| Compound | Space group | Case | Theory | Remark | Result |
|---|---|---|---|---|---|
| alpha-quartz SiO2 | P3221 | C on O's site next to Ge on Si's site, charge -2, C1 symmetry, local vibrational mode: the only one, in a phonon gap | HSE06 at r2SCAN's lattice | its lab check passed, but had no case like this | harmonic frequency ω 995 1/cm |
| diamond cubic silicon | Fd$\bar{3}$m, #227 | N interstitial adjacent to substitutional S, charge +1, Cs symmetry, local vibrational mode: the 3rd highest of 3, mostly of atoms other than the defect's N and S | r²SCAN | - | harmonic frequency ω 603 1/cm; harmonic mode frequency ω (64-site supercell, Brillouin zone sampled at one point) 605 1/cm; harmonic LVM frequency (defect nitrogen as ¹⁵N instead of ¹⁴N) 601 1/cm; harmonic vibrational frequency with silicon-30 substituted for silicon-28 at a site 1.76 Å from the defect's nitrogen atom 592 1/cm |
| 4H-SiC(0001), with one OH on each top Si atom | - | band of the symmetric C-H stretch of CH3 bonded to Si (3 modes per cell) at the reacting site after the step O-H* + SiMe3(NMe2) → O-SiMe3* + HNMe2, 1.0 nm² cell | PBEsol | an idealized termination; the product may have lower forms | intensity-weighted ⟨ν̃_harm⟩ 2956 1/cm |
| hydroxyl-terminated monoclinic HfO$_2$($\bar{1}$11) with 2.3 terminal and 2.3 bridged OH per nm² | - | band of the umbrella of CH3 bonded to C (one mode per cell) at the reacting site after the step OH* + EtSH → SEt* + H2O, 1.3 nm² supercell | rev-vdW-DF2 | such values missed their lab check in r2SCAN+rVV10; the product may have lower forms | harmonic frequency ω 1338 1/cm |
| gaseous H2O | - | name: water | ωB97X-D3(BJ) | - | harmonic wave number ν̃ of vibration 1 of 3 in order of increasing energy 1625 1/cm; harmonic wave number ν̃ of vibration 2 of 3 in order of increasing energy 3846 1/cm; harmonic wave number ν̃ of vibration 3 of 3 in order of increasing energy 3951 1/cm |
| gaseous VOF⁺ | - | doublet, cation of: fluorooxovanadium | ωB97X-D3(BJ) | - | harmonic wave number ν̃ of vibration 1 of 3 in order of increasing energy 262 1/cm; harmonic wave number ν̃ of vibration 2 of 3 in order of increasing energy 826 1/cm; harmonic wave number ν̃ of vibration 3 of 3 in order of increasing energy 1231 1/cm |
| (0001) surface of β-Si$_3$N$_4$ bearing 6.0 NH$_2$ and 6.0 NH per square nanometer | - | band of the symmetric N-H stretch of weakly hydrogen-bonded NH2 bonded to Si (5 modes per cell) at the reacting site before the step N-H* + Hf(NMe2)4 → N-Hf(NMe2)3* + HNMe2, 1.5 nm² supercell | rev-vdW-DF2 | such values missed their lab check in r2SCAN+rVV10 | intensity-weighted ⟨ν̃_harm⟩ 3392 1/cm |
| hydroxylated α-Al2O3(0001), with 15.3 bridging OH per nm² | - | band of the rock of CH3 bonded to N (mixed with the bend of OH bonded to two Al; the 2nd highest in wavenumber of 3 such; 2 modes per cell) at the reacting site after the step O-H* + SiMe2(NMe2)2 → O-SiMe2(NMe2)* + HNMe2, 1.4 nm² cell | rev-vdW-DF2 | such values missed their lab check in r2SCAN+rVV10; the product may have lower forms | intensity-weighted ⟨ν̃_harm⟩ 1147 1/cm |
| HfSiO4 | I41/amd | N on O's site next to interstitial H, charge 0, C1 symmetry, local vibrational mode: the 3rd highest of 3, a bend or wag of H across its bond to N, in a phonon gap | RPBE at r2SCAN's lattice | its lab check passed, but had no case like this | harmonic frequency ω 776 1/cm |
| bare AlN(10-10) | - | band of the rock of CH3 bonded to Al and Si (mixed with the rock of CH3 bonded to Si; skeletal bend at Al bonded to four N; one mode per cell) at the reacting site after the step SiMe3(NMe2) → SiMe3* + NMe2*, 0.9 nm² supercell | r2SCAN+rVV10 | the product may have lower forms | harmonic frequency ω 657 1/cm |
| wurtzite GaN | P63mc | As on N's site next to P on N's site, charge +2, C1 symmetry, local vibrational mode: the highest of 2, in a phonon gap | RPBE at r2SCAN's lattice | its lab check passed, but had no case like this | harmonic frequency ω 457 1/cm |
| gaseous TiBr3⁺ | - | singlet, cation of: titanium tribromide | ωB97X-D3(BJ) | - | harmonic wave number ν̃ of vibration 1 of 6 in order of increasing energy 80 1/cm; harmonic wave number ν̃ of vibration 2 of 6 in order of increasing energy 86 1/cm; harmonic wave number ν̃ of vibration 3 of 6 in order of increasing energy 87 1/cm; harmonic wave number ν̃ of vibration 4 of 6 in order of increasing energy 331 1/cm; harmonic wave number ν̃ of vibration 5 of 6 in order of increasing energy 472 1/cm; harmonic wave number ν̃ of vibration 6 of 6 in order of increasing energy 472 1/cm |
| 2×1-reconstructed (100) face of germanium with one hydrogen atom chemisorbed on every dimer atom | - | gain peak (mostly the Ge-H stretch of GeH bonded to three Ge) in the infrared difference spectrum (after less before, reacting groups only, field normal to the surface, 20 cm-1 line width) of the step Ge-H* + Hf(NEtMe)4 → Ge-Hf(NEtMe)3* + HNEtMe, 1.3 nm² supercell | r2SCAN+rVV10 | the product may have lower forms | harmonic frequency ω 2042 1/cm |
| bixbyite indium(III) oxide | Ia$\bar{3}$, #206 | In monovacancy adjacent to N at the O position, charge +2, C1 symmetry, local vibrational mode: the 2nd highest of 3 found about its light atoms, an asymmetric O-N-O stretch | PBEsol at r2SCAN's lattice | its lab check passed, but had no case like this; the defect has a further local mode, which wasn't calculated | harmonic frequency ω 1201 1/cm |
| clean AlAs(110) | - | band of the bend of AsH bonded to three Al (the higher in wavenumber of 2 such; one mode per cell) at the reacting site after the step AsH2C(CH3)3(g) → AsHC(CH3)3* + H* (at two bonded surface atoms (bare Al and bare As)), 1.4 nm² supercell | PBEsol | the product may have lower forms | harmonic frequency ω 552 1/cm |
| cubic Y2O3 | Ia-3 | Al on Y's site next to a vacancy of Y, charge -3, C1 symmetry, local vibrational mode: the 2nd highest of 2 found about its light atoms, mostly of atoms other than the defect's Al | HSE06 at r2SCAN's lattice | its lab check passed, but had no case like this | harmonic frequency ω 702 1/cm |
| ZrO$_2$($\bar{1}$11) (monoclinic, hydroxylated, 4.5 bridging OH/nm²) | - | band of the O-H stretch of OH bonded to two Zr (one mode per cell) at the reacting site before the step O-H* + SiMe3(NMe2) → O-SiMe3* + HNMe2, 1.3 nm² supercell | r2SCAN+rVV10 | such values missed their lab check in r2SCAN+rVV10 | harmonic frequency ω 3777 1/cm; band position with Morse anharmonic correction 3590 1/cm; harmonic frequency with H replaced by D 2748 1/cm |
| gaseous WOCl | - | name: chlorooxotungsten | ωB97X-D3(BJ) | - | harmonic wave number ν̃ of vibration 1 of 3 in order of increasing energy 126 1/cm; harmonic wave number ν̃ of vibration 2 of 3 in order of increasing energy 389 1/cm; harmonic wave number ν̃ of vibration 3 of 3 in order of increasing energy 1055 1/cm |
| gaseous NbI2⁺ | - | triplet, cation of: niobium diiodide | ωB97X-D3(BJ) | - | harmonic wave number ν̃ of vibration 1 of 3 in order of increasing energy 57 1/cm; harmonic wave number ν̃ of vibration 2 of 3 in order of increasing energy 274 1/cm; harmonic wave number ν̃ of vibration 3 of 3 in order of increasing energy 320 1/cm |
| gaseous AsHCl2⁻ | - | doublet, anion of: dichloroarsine | ωB97X-D3(BJ) | - | harmonic wave number ν̃ of vibration 1 of 6 in order of increasing energy 56 1/cm; harmonic wave number ν̃ of vibration 2 of 6 in order of increasing energy 125 1/cm; harmonic wave number ν̃ of vibration 3 of 6 in order of increasing energy 193 1/cm; harmonic wave number ν̃ of vibration 4 of 6 in order of increasing energy 245 1/cm; harmonic wave number ν̃ of vibration 5 of 6 in order of increasing energy 866 1/cm; harmonic wave number ν̃ of vibration 6 of 6 in order of increasing energy 2270 1/cm |